Computed values

Formula & Space group & Method & Result \\
\hline
TiFe$_{6}$Si$_{6}$ & P6/mmm & r2SCAN meta-GGA & elastic constant (C11) 323 GPa; elastic constant (C12) 84.0 GPa; elastic constant (C13) 76.6 GPa; elastic constant (C33) 418 GPa; elastic constant (C44) 108 GPa \\
Gd$_{3}$Sn$_{7}$ & Cmmm & r2SCAN meta-GGA & elastic constant (C44) 33.2 GPa; elastic constant (C55) 59.1 GPa; elastic constant (C66) 35.4 GPa \\
antimony selenide iodide & Pnma & r2SCAN+rVV10 & elastic constant (C11) 30.4 GPa; elastic constant (C12) 10.6 GPa; elastic constant (C13) 12.4 GPa; elastic constant (C22) 58.5 GPa; elastic constant (C23) 15.3 GPa; elastic constant (C33) 30.3 GPa \\
Fe5Co2 & R-3m & r2SCAN meta-GGA & elastic constant (C11) 372 GPa; elastic constant (C12) 125 GPa; elastic constant (C13) 108 GPa; elastic constant (C33) 342 GPa; elastic constant (C44) 99.1 GPa; elastic constant (C14) 33.5 GPa \\
NaAuO2 & Cmcm & r2SCAN meta-GGA & elastic constant (C11) 38.3 GPa; elastic constant (C12) 21.0 GPa; elastic constant (C13) 10.6 GPa; elastic constant (C22) 129 GPa; elastic constant (C23) 51.9 GPa; elastic constant (C33) 260 GPa \\
SmNiP & P63/mmc & r2SCAN meta-GGA & elastic constant (C11) 231 GPa; elastic constant (C12) 96.9 GPa; elastic constant (C13) 90.3 GPa; elastic constant (C33) 156 GPa; elastic constant (C44) 68.1 GPa \\
C$_{10}$H$_{8}$N$_{2}$O$_{6}$V$_{2}$Zn & P$\bar{1}$ & r2SCAN+rVV10 & elastic constant (C24) 4.0 GPa; elastic constant (C25) 4.9 GPa; elastic constant (C26) -3.8 GPa; elastic constant (C34) -1.0 GPa; elastic constant (C35) 7.5 GPa; elastic constant (C36) 4.7 GPa \\
SrAu$_{2}$Se$_{2}$ & I4$_{1}$/amd & r2SCAN+rVV10 & elastic constant (C11) 66.4 GPa; elastic constant (C12) 11.0 GPa; elastic constant (C13) 29.2 GPa; elastic constant (C33) 104 GPa; elastic constant (C44) 2.8 GPa; elastic constant (C66) 6.8 GPa \\
Mn$_{2}$FeAuN & P4/mmm & r2SCAN meta-GGA & elastic constant (C11) 278 GPa; elastic constant (C12) 86.1 GPa; elastic constant (C13) 109 GPa; elastic constant (C33) 332 GPa; elastic constant (C44) 53.5 GPa; elastic constant (C66) 87.8 GPa \\
CrV$_{3}$(PO$_{4}$)$_{6}$ & R3 & r2SCAN+U & elastic constant (C15) 1.7 GPa \\
Sc$_{3}$NiIr$_{2}$ & Cmmm & r2SCAN meta-GGA & elastic constant (C44) 71.5 GPa; elastic constant (C55) 72.0 GPa; elastic constant (C66) 16.0 GPa \\
Sc$_{4}$Bi$_{2}$SbAs & P2/m & r2SCAN+rVV10 & elastic constant (C11) 126 GPa; elastic constant (C12) 40.8 GPa; elastic constant (C13) 53.5 GPa; elastic constant (C22) 126 GPa; elastic constant (C23) 53.8 GPa; elastic constant (C33) 114 GPa \\
K$_{2}$MnP$_{2}$S$_{6}$ & P2$_{1}$/c & r2SCAN+rVV10 & elastic constant (C46) 1.6 GPa \\
MnSn & P63/mmc & r2SCAN meta-GGA & elastic constant (C11) 84.5 GPa; elastic constant (C12) 56.6 GPa; elastic constant (C13) 52.8 GPa; elastic constant (C33) 102 GPa; elastic constant (C44) 69.5 GPa \\
Ba3Pt3Ga8 & Immm & r2SCAN meta-GGA & elastic constant (C11) 120 GPa; elastic constant (C12) 43.7 GPa; elastic constant (C13) 40.6 GPa; elastic constant (C22) 71.9 GPa; elastic constant (C23) 27.9 GPa; elastic constant (C33) 131 GPa \\
Nb$_{2}$RhPt$_{6}$ & C2/m & r2SCAN meta-GGA & elastic constant (C46) 6.4 GPa \\